{"formula": "SrSn₂Se₃", "case": "thin film exposing the (010) face, approximately 11 Å thick, indexed in the unit cell of the ordered structure", "xc": "WC", "electron affinity [eV]": 3.68}
{"formula": "(010)-oriented HfTiBi surface", "sg": "Pnma, orthorhombic", "case": "film thickness 7.6 Å", "xc": "rev-vdW-DF2", "work function φ [eV]": 3.78}
{"formula": "Sr₂Au₄InGa₃", "sg": "P4̄m2, tetragonal", "case": "neutral Ga monovacancy (4-fold site), 30-site supercell, all Δμ = 0 relative to the elemental phases", "xc": "MS1", "remark": "doubtful: it includes the strain energy of another functional's geometry", "energy of formation [eV]": 1.11}
{"formula": "CdZn₃S₂Te₂", "sg": "Cm, monoclinic", "xc": "hybrid DFT (HSE06)", "computed maximum bandgap in the neighbourhood of the Fermi energy [eV]": 0.937, "computed highest occupied to lowest unoccupied eigenvalue gap [eV]": 0.937}